Task: estimate the rev-vdW-DF2//r2SCAN+rVV10 result for the reaction O-Mn(EtCp)* + H2S → O-Mn(SH)* + EtCpH (co-reactant's ligand exchange; following O-H* + Mn(EtCp)2 → O-Mn(EtCp)* + EtCpH; the grafted Mn is bonded to one O and one OH of the surface) on α-cristobalite SiO2(101) with 4.9 single silanols per nm² (1.63 nm² cell) (remark: r2SCAN+rVV10 missed its lab check on barriers).
Answer: ΔE‡ (from the adsorbed state) 0.49 eV, TS energy vs. separated reactants 0.01 eV, reverse activation energy from the adsorbed products 0.58 eV and effective energy barrier including the desorption step (largest climb from any state to any later state) 0.75 eV